Simulation summary

[r2SCAN] Ni2NbSn (Fm-3m, cubic): strongest Raman line = 118 cm-1
[r2SCAN+SOC] TbTaO4 (P2/c), electrons: Seebeck coefficient at 600 K (doping 1e+18 per cm³) = -719 μV/K, Seebeck coefficient at 600 K (doping 1e+19 per cm³) = -520 μV/K, Seebeck coefficient at 600 K (doping 1e+20 per cm³) = -324 μV/K, Seebeck coefficient at 600 K (doping 1e+21 per cm³) = -143 μV/K